Computed values

rhombohedral GaCo$_{5}$Fe$_{4}$ (R-3m) was studied in r²SCAN, where its heat of formation equals -0.2 eV per atom.

Within diffusion Monte Carlo on cohesion (with LDA's fixed nodes), trigonal AsSeBr (P3m1) is found to have a cohesive energy E$_{coh}$ from diffusion quantum Monte Carlo of 2.50 eV per atom.

CsCu2AuSe2 (C2/m) was studied in GGA-PBE, where its total magnetic moment per atom equals 0.0 μB/atom.

Within r2SCAN+rVV10, cubic PdNa$_{6}$I$_{6}$Br$_{2}$ (Fm-3m) is found to have a total magnetic moment per atom of 0.0 μB/atom.